With r²SCAN, we obtain for Ca2In5Zn in I4/mmm a Ca-site Vzz of 0.11 ×10²¹ V/m², an EFG asymmetry (Ca) of 0.53, an absolute value of eQV_zz/h at the calcium nucleus of 0.106 MHz and a position of the highest-frequency peak in the calcium NQR spectrum of 0.022 MHz.
Calculations on InN2SnTi4 in P-6m2 with r²SCAN yield a 11 component of the elastic stiffness tensor in Voigt notation of 245 GPa, a 12 component of the elastic stiffness tensor in Voigt notation of 76.9 GPa, a 13 component of the elastic stiffness tensor in Voigt notation of 115 GPa, a 33 component of the elastic stiffness tensor in Voigt notation of 266 GPa and a 44 component of the elastic stiffness tensor in Voigt notation of 98.9 GPa.